First-principles data

Formula	Space group	Method	Remark	Formation energy [eV/atom]
hexagonal Ni2Cu3Ag3	P-6m2, hexagonal	GGA-PBE	-	0.27
NbTi3O8	Pmm2	GGA-PBE	-	-2.93
tetragonal Pb2TiSnO6	P4mm, tetragonal	MACE-MPA-0 (machine-learned potential)	-	-2.00
trigonal Mg4SSe2Te	P3m1, trigonal	AM05	doubtful: it includes the strain energy of another functional's geometry	-1.12
orthorhombic Ga2AlNP2	Imm2, orthorhombic	PW91	-	-0.45
hexagonal LaCu2	P6/mmm, hexagonal	PET-MAD-S 1.6 (machine-learned potential)	-	-0.20
tetragonal Li4Hf2SiGeO10	P-4m2, tetragonal	GGA-PBEsol	-	-2.69
orthorhombic Ag3NbSe4	Imm2, orthorhombic	PET-OMAD-S (machine-learned potential)	-	-0.23
trigonal Sn2PtS6	P-3m1, trigonal	GGA-PBE	doubtful: it includes the strain energy of another functional's geometry	-0.32
monoclinic SbOBr3	C2/m, monoclinic	rVV10	-	-0.80
monoclinic Pd2GeSi	Cm, monoclinic	PET-OMat-S (machine-learned potential)	-	-0.48
orthorhombic Ni3Ag3Sn2	Pmm2, orthorhombic	GGA-PBE	-	0.05